Simulation summary

We ran r²SCAN+SOC on Hf2TaNb3N6 [R32] and found that its density of states within about 0.4 eV of the Fermi level is 0.309 states/eV per atom. We ran GGA-PBEsol on Rb3K3Hg3TeSe2 [Imm2] and found that its mean electronic relative permittivity is 6.630 and its long-wavelength refractive index (mean over directions) is 2.575. When In3AlAs2Sb2 [P3m1, #156] (pressurized to 2 GPa) is calculated with LDA, the volume is 28.2 Å³ per atom. We ran HSE on YAgO2 [P2/m, #10] and found that its calculated smallest direct gap is 2.933 eV and its hole mass (harmonic mean over directions) is 1.386 m_e.